GaAlBP3 (Cm), on the lattice of GaAlBAs3 | r²SCAN | bulk modulus B: 59 GPa
CsNa2BiSe4 (I-42m) | GGA-PBEsol | bulk modulus B: 17 GPa
LaAu2Si2 (P4/nmm) | r²SCAN | bulk modulus B: 117 GPa
MgSc3Se (Cmcm) | SevenNet-l3i5 (machine-learned potential) (remark: doubtful: it relaxed to a cell whose proportions differ from the given one's by over 8%) | bulk modulus B: 73 GPa